Calculated properties

* Ba₂NiGe (barium nickel germanide) (R3m): DFT (PBEsol) c13 2.89 GPa, c33 22.16 GPa, c44 1.41 GPa, isotropic Poisson ratio (VRH) 0.344
* Mn2Fe4Ga2C (P4/mmm): DFT (PBEsol) c13 155.0 GPa, c33 232.0 GPa, c44 108.8 GPa, largest atomic spin magnetic moment 2.290 μ_B, isotropic Poisson ratio (VRH) 0.302
* Li₂NbVSe₄ (lithium niobium vanadium selenide) (P6̄m2): DFT (PBEsol) c13 36.99 GPa, c33 109.6 GPa, c44 46.43 GPa, isotropic Poisson ratio (VRH) 0.215, longitudinal wave velocity of the polycrystalline aggregate 4.914 km s⁻¹, speed of sound (shear waves, polycrystal) 2.961 km s⁻¹
* Ti4CoPd (P4/mmm): DFT (PBEsol) c13 138.8 GPa, c33 181.4 GPa, c44 84.82 GPa, largest atomic spin magnetic moment 0.512 μ_B, isotropic Poisson ratio (VRH) 0.331, longitudinal wave velocity of the polycrystalline aggregate 5.933 km s⁻¹
* MgBe2Zn2S5 (R3m): DFT (PBEsol) c13 46.52 GPa, c33 165.5 GPa, c44 23.26 GPa, isotropic Poisson ratio (VRH) 0.318, longitudinal wave velocity of the polycrystalline aggregate 6.249 km s⁻¹, speed of sound (shear waves, polycrystal) 3.229 km s⁻¹
* Ca₂MgS₃ (calcium magnesium sulfide) (P3̄m1): DFT (PBEsol) c13 40.91 GPa, c33 118.5 GPa, c44 47.71 GPa, isotropic Poisson ratio (VRH) 0.236, longitudinal wave velocity of the polycrystalline aggregate 6.759 km s⁻¹, speed of sound (shear waves, polycrystal) 3.973 km s⁻¹
* MnNi2Ga3 (P4/mmm): DFT (PBEsol) c13 151.5 GPa, c33 188.0 GPa, c44 99.13 GPa, largest atomic spin magnetic moment 2.243 μ_B, isotropic Poisson ratio (VRH) 0.331, longitudinal wave velocity of the polycrystalline aggregate 5.380 km s⁻¹
* FeCoNi₃ intermetallic (I4mm): DFT (PBEsol) c13 173.2 GPa, c33 316.8 GPa, c44 135.9 GPa, largest atomic spin magnetic moment 2.512 μ_B, isotropic Poisson ratio (VRH) 0.306, longitudinal wave velocity of the polycrystalline aggregate 6.197 km s⁻¹
* Mg3Hg2Se5 (I-4m2): DFT (PBEsol) c13 43.24 GPa, c33 56.16 GPa, c44 21.67 GPa, isotropic Poisson ratio (VRH) 0.364, longitudinal wave velocity of the polycrystalline aggregate 3.584 km s⁻¹, speed of sound (shear waves, polycrystal) 1.656 km s⁻¹
* Cu₄MnTe₄ (copper manganese telluride) (I4̄2m): DFT (PBEsol) c13 52.33 GPa, c33 90.73 GPa, c44 26.49 GPa, largest atomic spin magnetic moment 3.516 μ_B, isotropic Poisson ratio (VRH) 0.344, longitudinal wave velocity of the polycrystalline aggregate 3.672 km s⁻¹
* Sc₂MnRh₃ intermetallic (P3̄m1): DFT (PBEsol) c13 111.4 GPa, c33 274.1 GPa, c44 66.12 GPa, largest atomic spin magnetic moment 3.802 μ_B, isotropic Poisson ratio (VRH) 0.313, longitudinal wave velocity of the polycrystalline aggregate 5.603 km s⁻¹
* LiCdPSe₄ (I4̄): DFT (PBEsol) c13 20.13 GPa, c33 30.22 GPa, c44 10.35 GPa, isotropic Poisson ratio (VRH) 0.340, longitudinal wave velocity of the polycrystalline aggregate 2.805 km s⁻¹, speed of sound (shear waves, polycrystal) 1.381 km s⁻¹
* La2Co3CuAs4 (P-4m2): DFT (PBEsol) c13 95.92 GPa, c33 209.1 GPa, c44 80.66 GPa, largest atomic spin magnetic moment 0.645 μ_B, isotropic Poisson ratio (VRH) 0.285
* ordered Mg₀.₄Cd₀.₆Se₀.₄Te₀.₆ (I4̄m2): DFT (PBEsol) c13 37.31 GPa, c33 52.47 GPa, c44 18.03 GPa, isotropic Poisson ratio (VRH) 0.360, longitudinal wave velocity of the polycrystalline aggregate 3.507 km s⁻¹, speed of sound (shear waves, polycrystal) 1.642 km s⁻¹
* SrNi₂Ge (strontium nickel germanide) (R3̄m): DFT (PBEsol) c13 25.81 GPa, c33 115.3 GPa, c44 16.08 GPa, isotropic Poisson ratio (VRH) 0.305, longitudinal wave velocity of the polycrystalline aggregate 4.540 km s⁻¹, speed of sound (shear waves, polycrystal) 2.404 km s⁻¹
* ordered Mg₀.₄Zn₀.₆S₀.₆Te₀.₄ (R3m): DFT (PBEsol) c13 35.16 GPa, c33 90.86 GPa, c44 17.27 GPa, isotropic Poisson ratio (VRH) 0.329, longitudinal wave velocity of the polycrystalline aggregate 4.526 km s⁻¹, speed of sound (shear waves, polycrystal) 2.284 km s⁻¹